Simulation summary

With DFT-HSE06, we obtain for CoIrW2 [I4/mmm, tetragonal] a DOS within ~0.2 eV of EF of 0.353 states/eV per atom and a Fermi velocity averaged over the Fermi surface of 8.647 10⁵ m/s.

Calculations on ordered Ga2Si0.5Ge0.5Te [I-4, tetragonal] with DFT-PBEsol (remark: doubtful) yield a low-frequency dielectric constant of 18.1.